{"formula": "amorphous SiO₂ with 4.1 OH per 100 Å² of surface", "case": "reaction O-H* + Ru(EtCp)(dmpd) → O-Ru(EtCp)* + Hdmpd (Ru(EtCp)(dmpd) = (2,4-dimethylpentadienyl)(ethylcyclopentadienyl)ruthenium) at a full inhibitor layer of acetic acid (bound by AcOH + OH* → C2H3O2* + H2O; 3.4 per nm²), cell footprint 1.45 nm², gas pressure set to 10 Pa", "xc": "transition-state theory on ωB97M-V//r2SCAN+rVV10", "remark": "not checked against measurements; crowded by its periodic images; from a constrained structure, not a true saddle; one patch of a glass that a learned potential made; the slab has a lower form; with estimated vibrations", "log10 of the net rate per site in s⁻¹ at 150 °C, ignoring competing reactions": -13.5, "log10 of the net rate per site in s⁻¹ at 250 °C, ignoring competing reactions": -11.3, "log10 of the net rate per site in s⁻¹ at 350 °C, ignoring competing reactions": -9.7}
{"formula": "amorphous InGaZnO4", "case": "In atom (bonded to 6 O; to 5 O without the defect; 3.97 Å from the defect) at interstitial H (charge +1; as a hydroxyl; nearest metals In at 2.3 Å, Ga at 2.4 Å, In at 2.5 Å, Ga at 2.6 Å and Ga at 2.9 Å)", "xc": "HSE06 on r2SCAN geometries", "remark": "such values missed their lab check, which had only other elements; a learned potential made the glass; the sign means little, as η is near 1", "C_Q(¹¹⁵In) [MHz]": 271}
{"formula": "bare amorphous Al2O3", "case": "reaction SiMe3(NMe2) → SiMe3* + NMe2* (dissociative adsorption), 1.11 nm² cell", "xc": "HSE06-D3(BJ)//r2SCAN+rVV10", "remark": "r2SCAN+rVV10 missed its lab check on barriers; one patch of a glass that a learned potential made", "activation energy E_a measured from the adsorbed state [eV]": 0.37, "transition-state energy relative to the separated reactants [eV]": -1.61, "reverse barrier height [eV]": 0.69}
{"formula": "gas-phase reaction CH3CHCH2 → CH2CHCH2 + H", "xc": "rev-vdW-DF2//PBE0-D3(BJ)", "molar reaction enthalpy at 298 K [kJ mol⁻¹]": 357.1}
{"formula": "PF₃ adlayer on the Ru(0001) surface", "case": "1.02 nm² surface supercell", "xc": "r2SCAN+rVV10//rev-vdW-DF2", "adsorption energy per adsorbate averaged over the adlayer, 6.9 per square nanometre, negative if bound [eV]": -1.70}
{"formula": "a-HfO₂ functionalized with OH at 6.7 groups/nm²", "case": "C atom (bonded to O and 2 C, and to O of the surface) of intact adsorbed hexafluoroacetylacetone (enol), at a coverage of 0.84/nm²", "xc": "HSE06 ΔSCF on r2SCAN+rVV10 geometries", "remark": "not checked against measurements; one small patch, and a learned potential made the glass; at best metastable, as a reacted form is lower; a bond of the surface opens", "ΔE_B(C 1s) vs. C bonded to O and 2 C in Hhfac(g) (heavy-neighbor distances 1.31, 1.36 and 1.52 Å) [eV]": -0.75}
{"formula": "diamond cubic Si", "sg": "Fd-3m", "case": "Cu on Si's site, charge 0, spin 1/2, about Cs symmetry, nucleus: Cu with 4 Si at 2.28 to 2.37 Å, part of the defect, 2.37 Å from the atom with the most spin", "xc": "r2SCAN on HSE06 geometries", "remark": "not checked against measurements; not the lowest state that a search found; not HSE06's ground state; may be spin-contaminated; sensitive to the k-mesh; rough, as it's sensitive to the k-mesh", "⁶³Cu quadrupole coupling constant C_Q [MHz]": 44.8}
{"formula": "beta-Si₃N₄", "case": "Pt-for-Si substitution (Pt(Si)), off-centre Pt configuration, q = -4, n_def = 1 × 10^20 cm^-3, phonon–electron scattering omitted, directional avg.", "xc": "HSE06 (partly with r2SCAN force constants) + T-matrix and Boltzmann transport", "remark": "the same calculation in r2SCAN missed its lab check on dopants that give free carriers; the defect's scattering is probably a little low; this method makes the pure crystal's conductivity far too high", "defect contribution to the thermal resistivity at room temperature [m K/kW]": 18}
{"formula": "amorphous phase of In-Ga-Zn-O with 3:1:2 cation stoichiometry", "case": "H atom (neighbours Ga at 1.67 Å (which has 3 O), In at 2.09 Å (4 O), In at 2.43 Å (5 O); nearest O at 2.52 and 2.60 Å) at an O vacancy holding one H (charge 0; as H on metal; the missing O was bonded to 3 In and 1 Ga; nearest metals In at 2.0 Å, Ga at 2.1 Å, In at 2.2 Å, In at 2.3 Å and Zn at 3.2 Å)", "xc": "LAK on r2SCAN geometries", "remark": "a learned potential made the glass; it may ionize in a larger cell; this form is never the stable one in HSE06", "s contribution to the local spin moment in the PAW sphere [electrons]": 0.023}
{"formula": "gas-phase ion-pair formation e⁻ + TaCl4(OEt) → TaCl4⁻ + OEt⁺ (rearranged) + e⁻", "xc": "r2SCAN-D4//ωB97X-D3(BJ)", "remark": "not checked against measurements; a ground state's spin is unsure", "minimum energy thermochemically required for the reaction at 0 K [eV]": 8.77}
{"formula": "amorphous In-Ga-Zn oxide (In:Ga:Zn = 1:1:2)", "case": "O atom (bonded to 1 Ga and 3 Zn; 3.39 Å from the defect) at an O vacancy holding one H (charge -1; as H on metal; the missing O was bonded to 1 In and 2 Zn; nearest metals Zn at 1.9 Å, Zn at 2.3 Å, Zn at 2.9 Å, In at 2.9 Å and Zn at 3.3 Å)", "xc": "r²SCAN", "remark": "not checked against measurements; a learned potential made the glass; it may ionize in a larger cell; metals trap two of the electrons, and in HSE06 such forms are almost never as stable as charge +1; includes a lasting rearrangement of the glass; without the cell's charged background, about 0.2 eV higher per unit of positive charge; with the core hole its sign may differ", "initial-state O 1s core-level binding energy shift relative to the O average in the defect-free film [eV]": 0.22, "initial-state O 1s core-level binding energy shift relative to the same atom in the defect-free structure [eV]": 0.21}
{"formula": "HF adsorbed on Cu(100), with half a layer of Cl in fourfold hollows (c(2×2))", "case": "intact molecule, surface coverage 0.99 nm^-2", "xc": "rev-vdW-DF2", "remark": "not checked against measurements", "adsorption energy, defined as E(adsorbate/surface) − E(surface) − E(free adsorbate) [eV]": -0.14}
{"formula": "the gas-phase oxidative addition Mo(CH2CHCH2)Cp(CO) + NH3 → MoH(CH2CHCH2)(NH2)Cp(CO)", "xc": "ωB97M-V//ωB97X-D3(BJ)", "remark": "this method missed its lab check on transition metals' reaction enthalpies", "ΔH of reaction at 298 K [kJ mol⁻¹]": 6.1, "Gibbs free energy change for the reaction at 100 °C and 1 bar [kJ mol⁻¹]": 65.1, "Gibbs free energy change for the reaction at 200 °C and 1 bar [kJ mol⁻¹]": 80.7, "Gibbs free energy change for the reaction at 300 °C and 1 bar [kJ mol⁻¹]": 96.0, "Gibbs free energy change for the reaction at 400 °C and 1 bar [kJ mol⁻¹]": 111.1}
{"formula": "single gas-phase pair of neutral Te and Ba atoms", "case": "most stable electronic state found, E = 0 for the dissociated atoms", "xc": "scalar-relativistic LDA", "remark": "not checked against measurements", "energy relative to the separated atoms at R = 0.8 Å [eV]": 787.5, "energy relative to the separated atoms at R = 0.9 Å [eV]": 506.2, "energy relative to the separated atoms at R = 1 Å [eV]": 330.8, "energy relative to the separated atoms at R = 1.1 Å [eV]": 222.7, "energy relative to the separated atoms at R = 1.2 Å [eV]": 153.9, "energy relative to the separated atoms at R = 1.3 Å [eV]": 107.9}